compound, space group, case, theory, remark, result
aqueous Ge-Si scission with HF2⁻ as the etching species (GeH(SiH3)2-SiH3 cluster for SiGe), -, "with 3 extra water molecules treated explicitly, 1 mol L⁻¹ etchant, direct pathway involving no adduct", r²SCAN-D4/SMD//B3LYP-D4, this method missed its lab check; the change with temperature is unreliable; ωB97M-V's barriers for Ge and SiGe are far above those from measured etch rates, "log10 of the Eyring rate per bond in s⁻¹ (80 °C, 1 mol/L of etchant) -12.9"
S substituting for Al at the (101)[010] symmetric tilt grain boundary in θ-CuAl2, -, 1.08 solute atoms per nm², r2SCAN, a lower structure of the clean boundary exists, "shortest S-Al distance 2.34 Å; shortest S-Cu distance 2.69 Å; expansion normal to the boundary, relative to the clean one 0.08 Å"
neutral Ge atom interacting with a neutral Sr atom in vacuum, -, "lowest state found, head-on (180° c.m. scattering), c.m. energies", scalar-relativistic PBE0, not checked against measurements, distance of closest approach (at 1000 eV) 0.613 Å; distance of closest approach (at 3000 eV) 0.4296 Å
CO_ad on the mixed Ni–Si termination of NiSi(111) already covered by Si adatoms at an areal density of 13.0 nm⁻², -, slab cell with a surface area of 1.16 nm², rev-vdW-DF2, -, shortest bond from adsorbate C to surface Si 1.95 Å; C-O bond length within the adsorbate 1.21 Å
"a-InGaZnO4 (low density, 4.75 g/cc)", -, "Ga atom (neighbours O at 1.82, 1.84, 1.97 and 2.02 Å; H at 1.95 Å; nearest metal Zn at 2.89 Å; 1.95 Å from the defect) at interstitial H (charge 0; as H on metal; nearest metals Zn at 1.7 Å, Ga at 2.0 Å, Zn at 3.3 Å, Zn at 3.7 Å and In at 3.7 Å)", HSE06 on r²SCAN geometries, a learned potential made the glass; the structure isn't a minimum in HSE06; this form is never the stable one in HSE06, net s spin on the atom (in its PAW sphere) -0.007 electrons; net p spin on the atom (in its PAW sphere) 0.000 electrons; net d spin on the atom (in its PAW sphere) 0.014 electrons
amorphous 4:1:1 indium-gallium-zinc oxide, -, "In atom (with a share of the trapped electrons; neighbours O at 2.04, 2.14, 2.17 and 2.21 Å; nearest metal In at 3.14 Å; 1.96 Å from the defect) at an O vacancy (charge 0; the missing O was bonded to 4 In; nearest metals In at 1.6 Å, In at 2.0 Å, In at 2.2 Å, In at 2.6 Å and Ga at 3.7 Å)", HSE06 ΔSCF on r²SCAN geometries, not checked against measurements; a learned potential made the glass; it may ionize in a larger cell, core-level In 3d binding-energy shift (relative to its element's mean in the defect-free film) -0.49 eV
bare Cu(100), -, "ordered monolayer of the phosphonic acid C10H6F17O3P (R-PO(OH)2 → RPO3* + H2, R = 1H,1H,2H,2H-perfluorodecyl)", optB88-vdW on rev-vdW-DF2 geometries, this kind of calculation missed its lab check, "packing density with the lowest energy per molecule (out of 2.25, 2.63 and 3.16) 3.16 molecules/nm²"
α-Al2O3, R-3c, "interstitial Fe, charge +3, spin 1/2, about Ci symmetry, nucleus: Al with 6 O at 1.80 to 2.10 Å, 2.85 Å from the atom with the most spin, mean of 2 alike, the higher in isotropic coupling's size of 2 such", PBEsol on HSE06 geometries, the isotropic part lacks core polarization, isotropic ²⁷Al hyperfine coupling a 9.51 MHz; axial ²⁷Al hyperfine coupling b (A∥ = a + 2b) 1.42 MHz
"adsorbed AlCl3 on the O-terminated TiN(111) surface, where O fully occupies the next N layer and every third O carries one H", -, "adsorbed as the whole molecule, 1.08 per square nanometre", r²SCAN+rVV10, an idealized termination, "shortest bond from adsorbate Al to surface O 1.81 Å; shortest hydrogen bond (O-H···Cl, from the surface's H to the acceptor) 1.99 Å; largest change in Al-Cl bond length on adsorption 0.085 Å"
gas-phase bond fission of IrO2Br yielding IrO2 + Br, -, -, r²SCAN-D4//ωB97X-D3(BJ), not checked against measurements, bond dissociation energy at 0 K 3.34 eV
α-cristobalite SiO2(101) with 4.9 single silanols per nm², -, "reaction O-H* + Hf(NEtMe)4 → O-Hf(NEtMe)3* + HNEtMe (first ligand exchange), 1.63 nm² cell", r²SCAN+rVV10, other bonds change too, zero-point correction to the reaction energy (from the separated reactants to the separated products) 0.06 eV
2×1 Si(001) surface (clean except at the reaction site), -, "band of the bend of GeH bonded to three Si (2 modes per cell) at the reacting site before the step H* + H* → H2(g) (at the two atoms of one dimer (Si-H and Ge-H)), 2.4 nm² per periodic cell", r²SCAN+rVV10, -, harmonic wavenumber of the band's lowest mode 557 cm-1; harmonic wavenumber of the band's highest mode 565 cm-1
arsenic-substituted Al0.67Sc0.33N in the wurtzite structure at an anion-site concentration of 2.08%, -, "zero stress, one Al32Sc16N47As special quasirandom structure (SQS)", HSE06, -, longitudinal sound speed along c at open circuit 8.79 km/s
gaseous SbHBr⁺, -, "singlet, cation of: bromohydridoantimony", ωB97X-D3(BJ), -, harmonic wavenumber (mode 1 of 3 in ascending order) 328 cm-1; harmonic wavenumber (mode 2 of 3 in ascending order) 677 cm-1; harmonic wavenumber (mode 3 of 3 in ascending order) 2040 cm-1
wurtzite-type Al0.67Sc0.33N with lanthanum substituted on 8.33% of the cation sites, -, "ε = -2% (biaxial), (0001) film, Al28Sc16La4N48 SQS supercell, collective wurtzite-to-wurtzite inversion via the layered-hexagonal geometry", r²SCAN+rVV10, this method missed its lab check; real films switch at far lower fields, intrinsic coercive field from the path's steepest slope (forward) 41.7 MV/cm; intrinsic coercive field from the path's steepest slope (backward) 40.3 MV/cm
zinc-blende GeSi, F-43m, substitutional Y on the Si site (Y_Si), r2SCAN, -, "unpaired electrons (charge +1) 0.0; unpaired electrons (charge 0) 1; unpaired electrons (charge -1) 0.0; local moment on the Y atom (charge 0, in its PAW sphere) 0.08 μB"
phosphorus-substituted AlN in the wurtzite structure at an anion-site concentration of 8.33%, -, "no applied stress or strain, modeled with an Al48P4N44 cell", PBEsol, -, longitudinal sound speed along c at open circuit 10.62 km/s
hexagonal YSi2, -, r2SCAN-relaxed structure, r²SCAN + SOC + Boltzmann transport with a constant mean free path, not checked against measurements; the lattice has imaginary phonons at 295 K in one or more functionals, "transverse orbital magnetoresistance Δρ/ρ (averaged over three axes, with field times mean free path at 100 T nm) 1.2 %; transverse orbital magnetoresistance Δρ/ρ (averaged over three axes, with field times mean free path at 1000 T nm) 35 %; longitudinal orbital magnetoresistance Δρ/ρ (averaged over three axes, with field times mean free path at 100 T nm) 0.85 %; longitudinal orbital magnetoresistance Δρ/ρ (averaged over three axes, with field times mean free path at 1000 T nm) 20 %"
gaseous AsO2⁺, -, cation of: arsenic dioxide, ωB97M-V//ωB97X-D3(BJ), -, ground-state spin multiplicity 1
"surface-hydroxylated m-HfO2(-111), θ(terminal OH) = 2.3 nm⁻², θ(bridging OH) = 2.3 nm⁻²", -, "etch step *Hf + *OH + HCl(g) + H2O(g) → *Hf-Cl + H2O(g) + H2O(g) (HCl turning OH into H2O, with H2O as the proton's relay), 1.31 nm² slab cell", RPBE//r²SCAN+rVV10, not checked against measurements; a better way to the gas may need less; no saddle was found; the barrier from the intact adsorbed state is unknown, "overall barrier (largest rise from any state to a later one, desorption included) 1.27 eV"
4H-SiC, -, "C vacancy complexed with substitutional B on the C site (V_C–B_C), 4H polytype, charge +1, on the C site with 4 Si at 1.89 Å, atom: Si with 2 C at 1.85 to 1.86 Å and 1 B at 1.87 Å, 1.9 Å from the defect", PBEsol ΔSCF on r²SCAN geometries, such values missed their lab check; the frozen core may make Si's shifts 10 to 20% too large, core-level Si 2p binding-energy shift (relative to the same site in the perfect crystal) -0.10 eV; core-level Si 2p binding-energy shift (relative to the mean over Si's sites in the perfect crystal) -0.08 eV
neutral Ar atom interacting with a neutral Y atom in vacuum, -, "spin-polarized (unrestricted), lowest state found", scalar-relativistic LDA, unlike r2SCAN's, net number of unpaired spins (1 Å apart) 1
reaction [NiCl2]2(g) + 4 SiHCl3(g) → Ni2Si(s) + 3 SiCl4(g) + 4 HCl(g), -, -, optB88-vdW//rev-vdW-DF2, "this method missed its lab check, putting depositions too far uphill", electronic reaction energy -2.87 eV; reaction free energy with each gas at 1 bar (200 °C) -3.52 eV; reaction free energy with each gas at 1 bar (300 °C) -3.65 eV; reaction free energy with each gas at 1 bar (400 °C) -3.77 eV
gaseous WO2(NH2)⁺, -, cation of: amidodioxotungsten, ωB97M-V//ωB97X-D3(BJ), -, ground-state spin multiplicity 1
CO2 adsorbed on the W(110) surface, -, -, optB88-vdW//rev-vdW-DF2, the same calculation in rev-vdW-DF2 missed its lab check on binding energies, harmonic free energy of adsorption at 10 Pa (200 °C) -0.41 eV; harmonic free energy of adsorption at 10 Pa (300 °C) -0.15 eV; harmonic free energy of adsorption at 10 Pa (400 °C) 0.10 eV
DMAC (AlMe2Cl) on bare MgO(100), -, "adsorbed as the whole molecule, 0.71 per square nanometre", rev-vdW-DF2//r²SCAN+rVV10, not checked against measurements, adsorption energy (against half a free [AlMe2Cl]2 molecule) -1.30 eV
Mo(110) (clean surface), -, "reaction Mo(NtBu)2(NMe2)2 → Mo(NtBu)2(NMe2)* + NMe2* (Mo(NtBu)2(NMe2)2 = bis(tert-butylimido)bis(dimethylamido)molybdenum) at a full inhibitor layer of ethanol (bound by EtOH → C2H5O* + ½ H2; 5.9 per nm²), less one molecule per cell,, A = 1.54 nm², P = 10 Pa", transition-state theory on optB88-vdW//r²SCAN+rVV10, "not checked against measurements; a lower path may exist; from a constrained structure, not a true saddle; the inhibitors move aside, over an unknown barrier; the reference layer relaxed to a lower form; with estimated vibrations", "Arrhenius activation energy of the reaction from the adsorbed state (250 °C) 2.30 eV; log10 of the rate constant of the reaction from the adsorbed state in s⁻¹ (250 °C) -13.7; log10 of the forward rate per site in s⁻¹, ignoring the reverse reaction (250 °C) -21.0"
a free-standing (011) film of 8 cation layers cut from polar orthorhombic (Pca21) ZrO2, -, "polar axis c, at -3% biaxial strain, with 1 × (OH⁻ added on the positive face and H⁺ added on the negative face) per 36 Å² cell", r²SCAN+rVV10, not checked against measurements; it may have no barrier to the lower form; only metastable, spacing between cation layers 7 and 8 (counted from the polarization's positive face) 1.612 Å
amorphous 4:2:3 indium-gallium-zinc oxide, -, "O atom (bonded to 1 In, 1 Ga and 1 Zn; 2.93 Å from the defect) at an O vacancy holding one H (charge -1; as H on metal; the missing O was bonded to 1 In, 1 Ga and 1 Zn; nearest metals Zn at 1.8 Å, In at 1.8 Å, In at 2.8 Å, In at 2.9 Å and Ga at 3.1 Å)", HSE06 on r²SCAN geometries, "such values missed their lab check; a learned potential made the glass; metals trap two of the electrons, and in HSE06 such forms are almost never as stable as charge +1", quadrupole coupling C_Q of ¹⁷O 6.14 MHz
amorphous 1:1:2 indium-gallium-zinc oxide, -, "In atom (neighbours O at 2.03, 2.05 and 2.05 Å; H at 1.81 Å; nearest metal Zn at 3.10 Å; 1.81 Å from the defect) at an O vacancy holding one H (charge +1; as H on metal; the missing O was bonded to 1 In, 1 Ga and 2 Zn; nearest metals In at 2.0 Å, Zn at 2.3 Å, Zn at 2.4 Å, Ga at 2.7 Å and Zn at 3.5 Å)", LAK on r²SCAN geometries, "such values missed their lab check, which had only other elements; a learned potential made the glass; includes a lasting rearrangement of the glass", quadrupole coupling C_Q of ¹¹⁵In 116 MHz; field-gradient asymmetry η 0.89
C-type Y2O3, -, "substitutional F on the O site (F_O), charge 0, spin 1/2, about C1 symmetry, nucleus: Y with 6 O at 2.24 to 2.37 Å, 3.67 Å from the atom with the most spin", HSE06, this charge is never the stable one, net spin on the atom (in its Voronoi cell) 0.131 electrons; net s spin on the atom (in its PAW sphere) 0.005 electrons; net p spin on the atom (in its PAW sphere) 0.020 electrons; net d spin on the atom (in its PAW sphere) 0.062 electrons; net f spin on the atom (in its PAW sphere) 0.004 electrons
gas-phase reaction Sc(iPr-amd)3 → Sc(iPr-amd)2 + iPr-amd, -, "iPr-amd: N,N'-diisopropylacetamidinato", a collision-limit estimate on r²SCAN-D4//PBE0-D3(BJ), not checked against measurements, log10 of an upper bound on the high-pressure rate constant in s⁻¹ (200 °C) -26.5; log10 of an upper bound on the high-pressure rate constant in s⁻¹ (300 °C) -18.0; log10 of an upper bound on the high-pressure rate constant in s⁻¹ (400 °C) -12.0